DFT results

C5H5NO3 (space group P-1) by optPBE-vdW -> theoretical smallest direct gap 3.551 eV